Task: estimate the r2SCAN+rVV10 shifted to the HSE06 gap result for GaAuI2Br2 (P1).
Answer: static refractive index n(0) 2.07, electronic contribution to the dielectric constant 4.30, RI at 589 nm 2.16, double refraction at long wavelengths 0.241, Δn(589 nm) 0.282 and Abbe number 17

Q: What does r2SCAN+rVV10 shifted to the HSE06 gap give for K3Rh2Cl9 (P63/mmc)?
A: The static refractive index n(0) is 1.91, the electronic contribution to the dielectric constant is 3.65, the RI at 589 nm is 1.98, the double refraction at long wavelengths is 0.044, the Δn(589 nm) is 0.053 and the Abbe number is 17.

Q: What does r2SCAN shifted to the HSE06 gap give for NpKRbO4 (I4mm)?
A: The static refractive index n(0) is 1.88, the electronic contribution to the dielectric constant is 3.55, the RI at 589 nm is 1.93, the double refraction at long wavelengths is 0.002, the Δn(589 nm) is 0.021 and the Abbe number is 24.

Task: estimate the r2SCAN+U shifted to the HSE06 gap result for SnCr2KO8 (P1).
Answer: static refractive index n(0) 2.10, electronic contribution to the dielectric constant 4.39, RI at 589 nm 2.25, double refraction at long wavelengths 0.171, Δn(589 nm) 1.516 and direct absorption edge (α = 1 μm⁻¹) 1.87 eV

Q: What does r2SCAN shifted to the HSE06 gap give for ordered Cs0.5Na0.5ReO4 (P-3m1)?
A: The static refractive index n(0) is 1.70, the electronic contribution to the dielectric constant is 2.90, the RI at 589 nm is 1.73, the double refraction at long wavelengths is 0.005, the Δn(589 nm) is 0.006 and the Abbe number is 33.

Q: What does r2SCAN+U shifted to the HSE06 gap give for CsCoVF6 (P-1)?
A: The static refractive index n(0) is 1.51, the electronic contribution to the dielectric constant is 2.29, the RI at 589 nm is 1.52, the double refraction at long wavelengths is 0.032, the Δn(589 nm) is 0.034 and the Abbe number is 62.

Q: What does r2SCAN+U+rVV10 shifted to the HSE06 gap give for FrVCl3 (P63/mmc)?
A: The static refractive index n(0) is 1.78, the electronic contribution to the dielectric constant is 3.16, the RI at 589 nm is 1.80, the double refraction at long wavelengths is 0.050, the Δn(589 nm) is 0.058 and the Abbe number is 43.

Q: What does r2SCAN shifted to the HSE06 gap give for SnMgSiO5 (C2/c)?
A: The static refractive index n(0) is 1.73, the electronic contribution to the dielectric constant is 3.00, the RI at 589 nm is 1.75, the double refraction at long wavelengths is 0.013, the Δn(589 nm) is 0.014 and the Abbe number is 57.